Computed values

amorphous SiO2 with 4.1 Si-CH3 per nm², etch step (*O)2Si(CH3)2 + HF(g) + HF(g) → (*O)SiF(CH3)2 + *OH + HF(g) (HF breaking the Si-O back bond, with a second HF as the proton's relay), at the Si that starts bonded to O at 1.64, O at 1.65, C at 1.84 and C at 1.85 Å, whose 1.65 Å bond breaks, 1.45 nm² cell by HSE06-D3(BJ)//r2SCAN+rVV10 with a CCSD(T) cluster correction (remark: not checked against measurements; a better way to the gas may need less; may include the release of crowding strain; one patch of a glass that a learned potential made; one site of one small amorphous model) → desorption energy of the gas-phase product 0.14 eV
H-capped silicon (100)-(2×1) surface, one H on each atom of the dimers, reaction Mo(C6H6)2 → Mo(C6H6)* + C6H6, 1.18 nm² supercell by HSE06-D3(BJ)//r2SCAN+rVV10 with a ωB97M-V cluster correction (remark: not checked against measurements; other bonds change too) → desorption energy of the gaseous by-product 0.47 eV
β-Si3N4(0001) with 6.0 NH2 and 6.0 NH per nm², reaction N-H* + ZrCp(NMe2)3 → N-Zr(C5H5)(NMe2)2* + HNMe2 (first ligand exchange), 1.50 nm² cell by RPBE//r2SCAN+rVV10 (remark: not checked against measurements; includes a rearrangement after desorption) → desorption energy of the gaseous product -1.69 eV